NaSb [Fm-3m, no. 225]; AM05 (remark: doubtful: it includes the strain energy of another functional's geometry); relative total energy (P21/c phase taken as zero): 595.3 meV atom⁻¹